- Cu$_2$Te$_2$Se [P$\bar{1}$]: HSE06 theoretical band gap with spin-orbit coupling 0.00 eV
- MoIr$_3$ [Pmmn]: r²SCAN theoretical band gap with spin-orbit coupling 0.00 eV
- SrAu$_4$Si [Cmcm]: r²SCAN theoretical band gap with spin-orbit coupling 0.00 eV
- NiSn$_6$Bi [C2/m]: r²SCAN theoretical band gap with spin-orbit coupling 0.00 eV